First-principles data

Crystal & Theory & Lowest zone-center optical phonon frequency (negative if imaginary) [cm⁻¹] & one-third of the trace of the high-frequency dielectric tensor & Static refractive index n(0) averaged over directions & Optical anisotropy Δn (n$_{e}$ − n$_{o}$) & lab value \\
\hline
tetragonal BaTiO$_{3}$ & PBE & -132.0 & 5.825 & 2.413 & -0.223 & electronic permittivity 5.8 (square of refractive index), refractive index 2.4 (perovskite), size of the birefringence 0.064 (single crystal, at 600 nm) \\